First-principles data

compound  case  theory  remark  electron affinity [eV]
CdSeMoO6  2D form, +3% biaxial strain in its plane  rSCAN  -  5.35
TiSnF8  2D form, +2% biaxial strain in its plane  LAK  -  6.83
SnSSe  2D form, +1.2% uniaxial strain along a shortest lattice vector  PBEsol+SOC  doubtful  5.52
SiF4  2D form  PBE0  -  3.10
InS  2D form, +0.8% uniaxial strain in its plane, at right angles to a shortest lattice vector  HSE06  -  4.33
CrGaS2Cl2  2D form  PBEsol  doubtful  5.72
GaSe  2D form  HSE06@PBE  -  3.36
CuSbBr4  sheet  PBEsol  -  4.27
MoS2  sheet, on the lattice of MoSe2  LDA  -  4.84
Mo4S6TeSe  2D form, -1.5% biaxial strain in its plane  PBE  doubtful  4.30
TiBr2  2D form, on the lattice of ZrBr2  HSE06  -  4.19
Li4OI2  2D form, +2.25% biaxial strain in its plane  MS2  -  1.18
GeCrTe3  2D form  r²SCAN  -  4.53
AlBSb2  2D form  PBE+D3(BJ)  -  4.10
TiSnS4  2D form  PBE  -  6.26
GeSe2  2D form, +3.2% biaxial strain in its plane  r²SCAN  -  5.90